LaRh2Si2 (lanthanum rhodium silicide) (I4/mmm), with the lattice vectors of URh2Si2 by HSE06 -> DOS within ~0.4 eV of E_F 0.337 states/eV per atom
VTa5C6 (vanadium tantalum carbide) (C2/m) by r²SCAN -> DOS within ~0.4 eV of E_F 0.369 states/eV per atom
C12H12I4CuN2 (P-1) by LDA (remark: doubtful: a missing or small moment may come from starting with too little spin, or none) -> DOS within ~0.4 eV of E_F 0.109 states/eV per atom
Pd2AuTe6 (palladium gold telluride) (P-31c) by OFR2 -> DOS within ~0.4 eV of E_F 0.526 states/eV per atom
CoNi12Cu3 intermetallic (P4/mmm) by r2SCAN+rVV10 -> DOS within ~0.4 eV of E_F 1.036 states/eV per atom, spin polarisation of the electronic states near the Fermi level -67.42 %, highest spin moment of any atom 2.061 μB
NbW3S5Te3 (P3m1), +3% biaxial strain in the (0001) plane, other dimensions held by r2SCAN+D3(BJ) -> DOS within ~0.4 eV of E_F 0.242 states/eV per atom, energy relative to the unstrained structure 24.57 meV per atom, mean in-plane normal stress in the tension-positive convention 6.193 GPa
Ta2NbGe3C6 (P3m1) by HISS -> DOS within ~0.4 eV of E_F 0.186 states/eV per atom
VAg4 (C2/m) by r²SCAN -> DOS within ~0.4 eV of E_F 0.553 states/eV per atom, highest spin moment of any atom 2.721 μB
VAu2 intermetallic (Cmcm), under uniaxial strain of -3% in the [100] direction by HSE06 (remark: doubtful) -> DOS within ~0.4 eV of E_F 0.317 states/eV per atom, highest spin moment of any atom 2.505 μB, energy relative to the unstrained structure 7.710 meV per atom, longitudinal stress in uniaxial tension (+) or compression (−) -5.307 GPa
Fe3PtPdNi7 intermetallic (Pmmm), [010], [001] shear strain component = +3.6% by PBEsol -> DOS within ~0.4 eV of E_F 0.954 states/eV per atom, spin polarisation of the electronic states near the Fermi level -60.64 %, highest spin moment of any atom 2.934 μB, energy relative to the unstrained structure 6.462 meV per atom, shear stress τ 4.969 GPa
Zr3NbSe5Te3 (P3m1) by BEEF-vdW -> DOS within ~0.4 eV of E_F 0.526 states/eV per atom
Hf3MnPd12 intermetallic (P4/mmm), [001], [110] shear strain component = +4.5% by LDA -> DOS within ~0.4 eV of E_F 0.341 states/eV per atom, spin polarisation of the electronic states near the Fermi level 14.07 %, highest spin moment of any atom 3.914 μB
Hf5ZrMnCd5 intermetallic (Imm2) by PBEsol -> DOS within ~0.4 eV of E_F 0.619 states/eV per atom
Ag3AlS4 (silver aluminum sulfide) (Pc) by r²SCAN -> DOS within ~0.4 eV of E_F 0.571 states/eV per atom, relative energy E_rel (reference: I-42m ordering) 6.804 meV per atom
Ru2V2Ti2ScZr (P-4m2) by PBEsol -> DOS within ~0.4 eV of E_F 0.987 states/eV per atom, highest spin moment of any atom 2.004 μB
Sn5S6Te4 (P3m1) by r2SCAN+rVV10 -> DOS within ~0.4 eV of E_F 0.248 states/eV per atom
MgLaPtIn3 (Pmma), -3% biaxial strain in the (001) plane by r²SCAN -> DOS within ~0.4 eV of E_F 0.320 states/eV per atom, energy relative to the unstrained structure 22.29 meV per atom, mean in-plane normal stress in the tension-positive convention -5.248 GPa
Co3GaAl2 intermetallic (I4/mmm), ordered, space group I4/mmm, 56% unlike pairs by WC -> DOS within ~0.4 eV of E_F 0.542 states/eV per atom
La4AgZn2Al intermetallic (C2) by PBEsol -> DOS within ~0.4 eV of E_F 0.925 states/eV per atom, relative energy E_rel (reference: R-3m ordering) 0.153 meV per atom
Pt5Cu7 intermetallic (Cm), +1.5% (001) biaxial strain by r²SCAN -> DOS within ~0.4 eV of E_F 0.598 states/eV per atom, energy relative to the unstrained structure 2.461 meV per atom, mean in-plane normal stress in the tension-positive convention 1.967 GPa
CdHgSe2 (cadmium mercury selenide) (P4/mmm) by PBEsol -> DOS within ~0.4 eV of E_F 0.323 states/eV per atom
Ni2MnFe intermetallic (Pmmm) by HSE06 -> DOS within ~0.4 eV of E_F 0.379 states/eV per atom, spin polarisation of the electronic states near the Fermi level -39.65 %, highest spin moment of any atom 3.823 μB
iron antimonate (I41md), spin-polarized, FM by LDA -> DOS within ~0.4 eV of E_F 0.468 states/eV per atom, spin polarisation of the electronic states near the Fermi level -61.01 %, highest spin moment of any atom 2.577 μB
WVO4 (I41md) by rMGGAC -> DOS within ~0.4 eV of E_F 0.349 states/eV per atom